Computed values

r2SCAN+rVV10 gives an In dangling bond (backed by two As and two O) near the interface of Al2O3 on In-terminated InAs(001) (1.0 Å into the InAs from interface 1, the upper cation-terminated (001) face of InAs against Al2O3, total charge 0, reaction: In• + HF → In-F + H) (remark: one path at one site in one model; the released atom ends up bonded, not free; an end point may not be fully relaxed; may include a change elsewhere in the stack; a carrier stays in the bands, so the reacting atoms have another charge; not checked against measurements) a reverse barrier of 0.33 eV. DFT (r2SCAN) predicts that Si-site Be (BeSi) in zinc-blende carborundum (spin magnetic moments of 2 and 1 μB in charge states 0 and -1, respectively) (remark: the spin is unsure; such energies were too low in their lab check) has a vertical optical emission energy, conduction band to defect, charge 0 before capture of 1.18 eV and a vertical absorption energy for exciting a valence band electron to the defect at charge 0 of 0.54 eV. rev-vdW-DF2 gives the transition state for H diffusion into Ru(10-10) (H coverage 10.1 nm⁻² (7 per cell), least strongly bound atom between its lowest-energy surface and subsurface (depth ≤ 2.15 Å) sites, others stay on the surface) a maximum displacement of a substrate atom due to all H atoms in the supercell of 0.27 Å and a host-lattice strain energy per cell due to all H atoms of 0.58 eV. HISS gives Al on As's site in zinc-blende AlAs (F-43m) (net spin 2 μB at charge 0 and 1 μB at charge -1) (remark: such barriers missed their lab check, and real ones can be far lower) a Marcus-theory energy barrier to electron capture, initial charge 0 of 0.36 eV and a Marcus activation energy for hole capture by the defect in charge state -1 of 0.87 eV. transition-state theory on r2SCAN+rVV10 gives the etch step (*Ge)(*GeH)2Ge• + CH3Cl(g) → (*Ge)(*GeH)2GeCl + CH3(g) (the dangling bond taking Cl from CH3Cl) on H/Ge(110) at a coverage of one H on every top-layer Ge atom (cell area 1.36 nm²) (remark: this method missed its lab check on barriers; semilocal DFT tends to lower or remove radicals' barriers) a log10 reaction rate (s⁻¹ per free site, from gas, 1 Torr, 25 °C) of 0.7, a log10 reaction rate (s⁻¹ per free site, from gas, 1 Torr, 250 °C) of 2.0, a log10 reaction rate (s⁻¹ per free site, from gas, 1 Torr, 600 °C) of 3.0, a log₁₀[k(25 °C)/s⁻¹] for reaction from the adsorbed complex of 6.8 and a log₁₀[k(250 °C)/s⁻¹] for reaction from the adsorbed complex of 9.2. DFT (r2SCAN) gives an O vacancy holding one H in amorphous Al-Sn-Zn oxide (Al:Sn:Zn = 1:2:4) (charge -1, with H bonded to Zn at 1.64 Å, Zn at 1.77 Å, and 2.75 Å from the nearest O) (remark: a learned potential made the glass; this method's wavenumbers just missed their lab check) an ω_max of H (harmonic) of 1621 cm⁻¹ and a Bader charge of the hydrogen atom of -0.46 e. DFT (r2SCAN) predicts that H interstitial near the SiO2–Ge(001) interface (within amorphous SiO2, 0.4 Å off interface 2, attached to 1 O in charge state q = +1, to 1 O in charge state q = -1) (remark: one site in one model; one charge is only metastable; includes a wider rearrangement of the stack; its rebonding leaves an atom further out short of a bond; the H stays a proton, with its electrons on the stack's own atoms; its depth differs with its charge; the same calculation in HSE06 missed its lab check) has a +1/-1 trap level above the germanium valence band edge of 0.27 eV and a 0/-1 trap level above the germanium valence band edge of -0.13 eV. PBE0-D3(BJ) on r2SCAN+rVV10 geometries predicts that the reaction Ta-N + H2 → Ta-H + H-N of one molecule with one Ta-N bond in amorphous Ta3N5 (at one 2.2 Å bond picked for a low transition state, with the attacked Ta bonded to 6 N, and the leaving N to 4 Ta at angles of 96°, 98° and 160° to the bond) (remark: a learned potential made the glass) has a computed Γ-point band gap of the cell before the molecule is introduced of 2.97 eV and a computed Γ–Γ gap of the periodic cell at the reactant-complex geometry of 2.99 eV. PBEsol on r2SCAN geometries predicts that Sc diffusion via vacancies in AlTa2C (P63/mmc, No. 194) (starting from Sc_Al + V_Al, lowest-energy pair with Sc moved to the Ta site) (remark: the same calculation in r2SCAN missed its lab check) has a diffusion activation energy at constant vacancy concentration of 1.00 eV. PBEsol on rescaled r2SCAN geometries gives the Ir-O pair (Ir on Cu's site and interstitial O) in Cu (Fm-3m) (108-site supercell, 4.07 Å apart, sharing 1 host neighbour, O beside 6 Cu) (remark: not checked against measurements) a binding energy E_b (positive values indicate an attractive interaction) of -0.010 eV. r2SCAN+rVV10//rev-vdW-DF2 predicts that solid tungsten formation via WF6(g) + 3/2 N2H4(g) → W(s) + 3/2 N2(g) + 6 HF(g) (remark: this method missed its lab check, putting depositions too far uphill) has an electronic energy of reaction of 2.84 eV, a reaction Gibbs energy at 200 °C with all gaseous species at partial pressures of 1 bar of -0.87 eV, a reaction Gibbs energy at 300 °C with all gaseous species at partial pressures of 1 bar of -1.57 eV and a reaction Gibbs energy at 400 °C with all gaseous species at partial pressures of 1 bar of -2.27 eV. LAK on r2SCAN geometries predicts that Bi-substituted Si3Ge (P-4m2, 0.521% of Si atoms replaced, dopant density 1.9×10²⁰ cm⁻³) (ordered alloy, neutral dopants (periodic supercell), site neighbored by 2 Si and 2 Ge, pristine r2SCAN lattice, site symmetry mm2, spin-orbit coupling excluded) (remark: the same calculation in HSE06 missed its lab check; another form is close in energy, and other methods may prefer it) has a computed band-gap change ΔE_g for jellium electron doping of the pure host to the same carrier concentration of 0.002 eV. r2SCAN molecular dynamics gives one impact of a neutral 35 eV Ar atom on single-layer WSe2 (0° (normal) incidence, 0.51 Å from Se at the surface top and 1.48 Å from W 1.7 Å below the top, 0 K, depth below the topmost host atom, negative for positions above it) (remark: one trajectory, not a mean) a potential energy change at 671.8 fs of 12.02 eV. hybrid DFT (HSE06) gives a Si–Ca defect pair (SiZr–CaZr) in m-zirconium(IV) oxide (charge -1, spin 1/2, about C1 symmetry, nucleus: O with 1 Si at 1.69 Å, 1 Zr at 2.16 Å and 1 Ca at 2.61 Å, 2.13 Å from the atom with the most spin) (remark: this charge is never the stable one) a p-projected spin magnetization within the atom's PAW sphere of 0.271 electrons. HSE06 on r2SCAN geometries predicts that an In atom (neighbours O at 2.10, 2.19, 2.20, 2.21 and 2.28 Å; H at 2.01 Å; nearest metal Zn at 3.17 Å; 2.01 Å from the defect) at an O vacancy holding one H (charge 0; as H on metal; the missing O was bonded to 3 In and 1 Zn; nearest metals In at 2.0 Å, In at 2.1 Å, In at 2.4 Å, Zn at 2.5 Å and Zn at 3.5 Å) in amorphous 2:1:1 indium-gallium-zinc oxide (remark: not checked against measurements; a learned potential made the glass; it may ionize in a larger cell; this method's Ga and In couplings were 30 to 70% too small in two measured radicals; the isotropic part lacks core polarization; this form is never the stable one in HSE06) has an isotropic part of the ¹¹⁵In hyperfine tensor of 712 MHz, a principal ¹¹⁵In hyperfine coupling constant of least magnitude of 683 MHz, an intermediate-magnitude principal value of the ¹¹⁵In hyperfine tensor of 687 MHz and a ¹¹⁵In hyperfine interaction along the principal axis of strongest coupling of 766 MHz. ωB97M-V//ωB97X-D3(BJ) predicts that the gas-phase conversion of InH2Cl to InH3 via protonolysis by H2 with release of HCl has a ΔH of reaction at 298 K of 110.8 kJ mol⁻¹, a ΔG of reaction at 100 °C and 1 bar of 107.4 kJ mol⁻¹, a ΔG of reaction at 200 °C and 1 bar of 106.7 kJ mol⁻¹, a ΔG of reaction at 300 °C and 1 bar of 106.3 kJ mol⁻¹ and a ΔG of reaction at 400 °C and 1 bar of 106.0 kJ mol⁻¹. RPBE ΔSCF on r2SCAN+rVV10 geometries gives a surface Co atom (bonded to H and 9 Co, and to Al of the adsorbate; level with the adsorbate-free surface's top heavy atom) beside the adsorbed product of the step AlHMe2 → AlMe2* + H* on adsorbate-free Co(0001) (coverage = 1.19/nm2) (remark: its lab check passed, but had no case like this; its calibration, in a metal, may not carry over; the product may have lower forms; about the mean of a spin-split line) a Co 2p3/2 BE (vs. E_F, one-point calibration to experiment) of 778.20 eV. DFT (r2SCAN) gives a Zn atom (bonded to 3 O and 1 H; to 3 O without the defect; 1.64 Å from the defect) at interstitial H (charge -1; as H on metal; nearest metals Zn at 1.6 Å, Zn at 1.6 Å, Zn at 2.6 Å, Zn at 2.7 Å and Zn at 2.9 Å) in amorphous In-Zn oxide (In:Zn = 1:5) (remark: not checked against measurements; a learned potential made the glass; the structure isn't a minimum in HSE06; usually not the lowest form at this charge; includes a lasting rearrangement of the glass; without the cell's charged background, about 0.2 eV higher per unit of positive charge; with the core hole its sign may differ) a Zn 1s binding energy shift without final-state effects, relative to the Zn average in the defect-free film of 0.48 eV and an initial-state ΔBE(Zn 1s) vs. the same atom without the defect of -0.37 eV. PBEsol on r2SCAN geometries gives an extra Ni atom in amorphous SnO2 (charge +2, Fermi level at mid-gap, mean over cells' lowest sites) (remark: not checked against measurements; a learned potential made the glass; charge or spin leaves the guest in some cells; this method may prefer other sites) a solution energy referenced to bulk Ni of -2.53 eV and an incorporation energy relative to an isolated Ni atom of -7.99 eV. r2SCAN + one-dimensional multiphonon theory with HSE06 coupling gives Hf-site Cr (CrHf) in ordered Hf0.5Zr0.5O2 (Pc, No. 7) (spin magnetic moments of 3 and 4 μB in charge states -1 and -2, respectively) (remark: from an extrapolated curve; such values missed their lab check badly, and real capture can be far faster) a direct multiphonon electron capture cross-section at 300 K, charge state -1 of 2.6e-17 cm². DFT (r2SCAN) predicts that Si2N2O (disilicon dinitride oxide) (Cmc21, No. 36) (sinoite-type structure with c < b < a, uniaxial tensile loading along [001], all other stress components relaxed to zero) (remark: this method missed its lab check) has an ideal tensile strength (first maximum of the true stress) of 48.8 GPa and an ideal strength to Young's modulus ratio of 0.147. r2SCAN+rVV10 on rescaled r2SCAN geometries predicts that He trapped at a vacancy of Zr in ZrN (Fm-3m) (He next to 6 N) (remark: not checked against measurements) has an interstitial He–vacancy binding energy without zero-point correction (positive = attractive) of 3.38 eV and a He–vacancy binding energy (relative to interstitial He, positive for attraction, with r2SCAN ZPE correction) of 3.43 eV. rev-vdW-DF2 predicts that silicon-assisted abstraction MoO2Cl2* + Si* → MoO2Cl* + SiCl* on Mo(321) precovered with 5.4 Si per nm² (supercell area of 1.11 nm²) (remark: the barrier may be too low, as DFT didn't follow the whole path) has a length of the breaking Mo-Cl bond in the transition state of 2.58 Å, a Cl-Si bond length in the transition state (forming bond) of 2.26 Å, an absolute value of the transition-state imaginary frequency, frozen slab of 33 cm⁻¹, a net Bader charge on the adsorbate in the activated complex of -2.28 e and a ZPE(TS) − ZPE(reactant state) of 0.00 eV. r2SCAN+rVV10 gives a neutral Cd atom on Ga's site in H-covered GaP(001), 2×2 reconstructed (one hydrogen bonded to each dimer, in-plane cell area 1.18 nm²) a mean distance from Cd in the second atomic layer to its bonded host neighbours of 2.58 Å, a mean length of the Cd atom's bonds to the host in the fourth atomic layer of 2.54 Å, an average Cd–host bond length for Cd in the sixth atomic layer of 2.50 Å, a mean length of the Cd atom's bonds to the host (in the eighth atomic layer) of 2.50 Å and a mean length of the Cd atom's bonds to the host (in the tenth atomic layer) of 2.49 Å.